Calculated properties

* Sc2ZrZnC (space group P4/mmm): WC density of states within about 0.4 eV of the Fermi energy 0.849 states/eV per atom
* Ca2Pd2CoNiP4 (space group C222): optB88-vdW density of states within about 0.4 eV of the Fermi energy 0.570 states/eV per atom, degree of spin polarisation around E_F -17.32 %, maximum local spin moment 0.830 Bohr magnetons
* LuIn (space group P4/mmm): DFT-HSE06 density of states within about 0.4 eV of the Fermi energy 0.578 states/eV per atom, largest normal-mode wavenumber at the simulation cell's Brillouin-zone center 145.4 cm-1
* Mg3CuO4 (space group Pm-3m): mBEEF density of states within about 0.4 eV of the Fermi energy 0.171 states/eV per atom
* ScAgAl (space group Amm2): DFT-PBEsol density of states within about 0.4 eV of the Fermi energy 0.694 states/eV per atom, largest normal-mode wavenumber at the simulation cell's Brillouin-zone center 306.1 cm-1
* Zr2O (space group P-3m1): DFT-HSE06 density of states within about 0.4 eV of the Fermi energy 0.244 states/eV per atom, largest normal-mode wavenumber at the simulation cell's Brillouin-zone center 419.4 cm-1
* Au4Sn (space group I-42m): vdW-DF3-opt1 density of states within about 0.4 eV of the Fermi energy 0.271 states/eV per atom
* BeCdSn2Sb3As (space group Cm): DFT-PBEsol density of states within about 0.4 eV of the Fermi energy 0.122 states/eV per atom, G_H 25.24 GPa, Young's modulus (Voigt–Reuss–Hill average) 64.91 GPa, largest normal-mode wavenumber at the simulation cell's Brillouin-zone center 492.1 cm-1, alloy formation enthalpy from the I-42m parent compounds BeCdSn2As4 and BeCdSn2Sb4 8.546 meV atom⁻¹, ν_H 0.286
* Zr4AsP (space group Imma): r2SCAN+SOC density of states within about 0.4 eV of the Fermi energy 0.550 states/eV per atom, alloy formation enthalpy from the P4/nmm parent compounds Zr2As and Zr2P 6.531 meV atom⁻¹
* Ti2NbSe6 (space group R-3): HSE06+D3(BJ) density of states within about 0.4 eV of the Fermi energy 0.341 states/eV per atom, largest normal-mode wavenumber at the simulation cell's Brillouin-zone center 344.2 cm-1
* LaZrPb (space group P4/nmm): vdW-DF3-opt1 density of states within about 0.4 eV of the Fermi energy 1.250 states/eV per atom
* VHfWC3 (space group P-3m1): TM density of states within about 0.4 eV of the Fermi energy 0.401 states/eV per atom
* BaCdGa3 (space group F222): DFT-PBEsol density of states within about 0.4 eV of the Fermi energy 0.355 states/eV per atom, largest normal-mode wavenumber at the simulation cell's Brillouin-zone center 205.5 cm-1
* CdHgSnSiBi4 (space group I-4): rSCAN density of states within about 0.4 eV of the Fermi energy 0.152 states/eV per atom
* MoW2Ru3Ni6 (space group C2/m): DFT-PBEsol density of states within about 0.4 eV of the Fermi energy 0.817 states/eV per atom, G_H 135.2 GPa, Young's modulus (Voigt–Reuss–Hill average) 350.9 GPa, largest normal-mode wavenumber at the simulation cell's Brillouin-zone center 259.5 cm-1, alloy formation enthalpy from the P4/mmm parent compounds WRuNi2 and MoRuNi2 -0.676 meV atom⁻¹, ν_H 0.297
* BaMgCu2 (space group C2/m): DFT (LDA) density of states within about 0.4 eV of the Fermi energy 0.502 states/eV per atom
* Sc2ZrPdPt2 (space group C2/c), +1% biaxial strain in the (001) plane: DFT (LDA) density of states within about 0.4 eV of the Fermi energy 0.548 states/eV per atom
* TiAlB4 (space group P6/mmm), 1 + 1 superlattice: DFT-HSE06 density of states within about 0.4 eV of the Fermi energy 0.201 states/eV per atom
* Ca2MgY3Te3Se3 (space group Cm): N12 density of states within about 0.4 eV of the Fermi energy 0.416 states/eV per atom
* Sb4Se3 (space group R-3m): rVV10 density of states within about 0.4 eV of the Fermi energy 0.133 states/eV per atom, G_H 21.03 GPa, Young's modulus (Voigt–Reuss–Hill average) 53.24 GPa, c11 81.28 GPa, c12 27.77 GPa, c13 25.94 GPa
* Hf3Ir6Zn2Ga (space group Immm): DFT (LDA) density of states within about 0.4 eV of the Fermi energy 0.285 states/eV per atom
* BaCd2Sb2 (space group Fmmm): optB88-vdW density of states within about 0.4 eV of the Fermi energy 0.119 states/eV per atom, largest normal-mode wavenumber at the simulation cell's Brillouin-zone center 153.1 cm-1
* Ag5PdSn2 (space group I4/mmm): optB88-vdW density of states within about 0.4 eV of the Fermi energy 0.348 states/eV per atom
* Ta2TiSi3C6 (space group P3m1), +1.2% shear strain between [0001] and [11-20]: HISS density of states within about 0.4 eV of the Fermi energy 0.237 states/eV per atom, elastic strain energy 0.251 meV atom⁻¹, shear stress component 0.709 GPa